Computed values

MACE-MPA-0 (machine-learned potential) run on RhTaO4 (001) (space group P2/c), 7.7 Å film finished: surface energy per unit area = 1.20 J m⁻²